At the r2SCAN+rVV10 level, Ge-site Pt in cristobalite-like germanium(IV) selenide (space group I-42d) shows a nearest-neighbor Pt-Se distance (charge state +1) of 2.38 Å, a Δr(Pt) from the lattice site, q = +1 of 0.21 Å, a nearest-neighbor Pt-Se distance (charge state -1) of 2.43 Å, a Δr(Pt) from the lattice site, q = -1 of 0.25 Å, a nearest-neighbor Pt-Se distance (charge state -2) of 2.45 Å and a Δr(Pt) from the lattice site, q = -2 of 0.05 Å.

At the transition-state theory on r2SCAN+rVV10 level, a single Ir adatom at an Ti-substituted B-type step of Ir(111), with every second edge atom replaced by Ti (remark: this method missed its lab check on barriers; the adatom is metastable, as it's lower once it enters or rearranges the surface; the added element's arrangement is assumed) shows a step-down hop rate per path at 25 °C of 38 s⁻¹ and a step-down hop rate per path at 100 °C of 5400 s⁻¹.

At the HSE06 level, Ga-site Al next to the F interstitial in indium gallium zinc oxide (space group P2/m) (cation-ordered cell, M = 3 μB at charge +2, M = 2 μB at charge +1) (remark: the same atoms are lower as another defect) shows an offset ΔQ of the potential energy curve minima for charge states +2 and +1 of 3.59 amu^½ Å and a peak atomic displacement for the +2/+1 charge-state pair of 0.30 Å.

At the rev-vdW-DF2 level, the band of the O-H stretch of hydrogen-bonded OH bonded to two Al (the 3rd highest in wavenumber of 4 such; one mode per cell) at the reacting site after the step O-H* + (O)2HfCl2* → (O)3HfCl* + HCl (earlier: HfCl4 binds at O-H and loses Cl as HCl, then the grafted group loses Cl as HCl to another O-H) on hydroxyl-terminated α-Al2O3(0001) (15.3 μ-OH/nm²) (cell area 1.4 nm²) (remark: the product may have lower forms) shows a mean length of the bonds involved in the stretch of 0.973 Å.

At the r2SCAN+rVV10 on r2SCAN geometries level, amorphous Zr2Al2O7 with one added Ag atom (in charge state +2, E_F = (E_VBM + E_CBM)/2, averaged over the most favourable site per cell) (remark: not checked against measurements; a learned potential made the glass) shows a dissolution energy relative to bulk Ag of 3.15 eV and an insertion energy relative to an isolated Ag atom of -0.02 eV.

According to RPBE on r2SCAN geometries, Be on O's site in IrO2 (space group P42/mnm) (rich limits set by the pure elements or spontaneous vacancies, ignoring other compounds) (remark: not checked against measurements) has a solution energy of Be under Ir-rich conditions, relative to bulk Be of 0.51 eV and a solution energy of Be under O-rich conditions, relative to bulk Be of 1.43 eV.

According to r2SCAN+rVV10, the ligand transfer O* + WOF4 → O-WOF3* + F*, which hands F to a top Hf atom (originally bonded to 6 O) on bare monoclinic HfO2(-111) (1.31 nm² cell) has a new F–Hf bond length in the product of 1.91 Å and a new W–O bond length in the product of 1.82 Å.

At the r2SCAN molecular dynamics level, one impact of a neutral 25 eV Ar atom on α-cristobalite SiO2(101) with 2.4 OSiMe3 and 2.4 OH per nm² (incident along the normal, aimed at a point 0.1 Å from the highest Si atom, on a line that passes 0.87 Å from H 2.2 Å above the top and 1.28 Å from C 1.2 Å above the top, slab at 0 K, depths below the host's highest atom, negative above it) (remark: the total energy wasn't well conserved; one trajectory, not a mean) shows an E_kin,proj(t = 40.6 fs) of 3.82 eV, an E_kin,proj(t = 46.2 fs) of 0.88 eV, an E_kin,proj(t = 96.6 fs) of 1.50 eV, an E_kin,proj(t = 142.1 fs) of 1.50 eV, an E_kin,proj(t = 164.7 fs) of 1.50 eV and an E_kin,proj(t = 210.4 fs) of 1.53 eV.

According to TASK, an O vacancy near the interface of amorphous Al2O3 on β-Ga2O3(-201) (3.3 Å into the β-Ga2O3 from interface 1, at a site bonded to 3 Ga) (remark: one site in one model; the same calculation in HSE06 missed its lab check) has a Hubbard U of the defect level, U_eff, with q = +1 as the middle charge state of -0.34 eV.

At the PBEsol on HSE06 geometries level, Y-site Ca next to O-site F in cubic yttrium(III) oxide (charge +1, spin 1/2, on the Y site with 6 O at a mean 2.28 Å, about C1 symmetry, nucleus: F with 3 Y at 2.34 to 2.47 Å and 1 Ca at 2.43 Å, part of the defect, 3.65 Å from the atom with the most spin) shows a N↑ − N↓ in the atom's Voronoi cell of 0.000 electrons.

According to LAK on r2SCAN geometries, an In atom (bonded to 5 O; 2.52 Å from the defect) at interstitial H (charge -1; as H on metal; nearest metals Ga at 1.6 Å, In at 2.5 Å, In at 2.8 Å, In at 3.0 Å and Ga at 3.2 Å) in amorphous oxide of In and Ga in the atomic ratio 2:1 (remark: such values missed their lab check, which had only other elements; a learned potential made the glass; usually not the lowest form at this charge) has a ¹¹⁵In quadrupolar coupling constant C_Q of 169 MHz.

At the r2SCAN+rVV10//rev-vdW-DF2 level, adsorbed Al(CH3)2 on the aluminum-terminated (100) surface of RuAl already bearing 1.9 PF3 per square nanometer (surface cell area 1.07 nm²) (remark: the same calculation in rev-vdW-DF2 missed its lab check on clean surfaces) shows a formation energy relative to Al(s), CH4(g) and H2(g) of 0.35 eV and an adsorption energy relative to that on the clean surface (positive = destabilized) of -0.53 eV.

According to r2SCAN, one H atom captured by the Ti monovacancy in pentatitanium trisilicide (space group P63/mcm) (lowest-energy Ti site, H coordinated by 5 Ti) has a H Bader charge of -0.67 e and a QTAIM atomic basin volume of H of 8.0 Å^3.

According to HSE06 on r2SCAN geometries, an O atom (bonded to 3 In; 2.82 Å from the defect) at an O vacancy (charge 0; the missing O was bonded to 4 In; nearest metals In at 1.8 Å, In at 2.0 Å, In at 2.4 Å, In at 2.6 Å and In at 3.3 Å) in amorphous oxide of In and Ga in the atomic ratio 3:1 (remark: such values missed their lab check; a learned potential made the glass; it may ionize in a larger cell) has a ¹⁷O C_Q of 5.58 MHz.

At the r2SCAN level, (100) cleavage with Te replacing Mo atoms at the fracture plane in molybdenum (space group Im-3m) (2.52 Te atoms/nm² (1 per 4 primitive surface cells), charge-neutral supercell, cleaved between atomic layers 1.58 Å apart) (remark: r2SCAN probably overstates the clean faces' magnetism) shows a cohesive stress at a rigid separation of 2.2 Å of 10.2 GPa.

At the r2SCAN with semicore states level, an O atom (bonded to 1 In and 2 Ga at 1.82 to 2.14 Å) in a-In–Ga–Zn–O with cation ratio In:Ga:Zn = 1:4:1 (quenched structure 3, no defects) (remark: such values missed their lab check; a learned potential made the glass) shows a ¹⁷O C_Q of 5.46 MHz.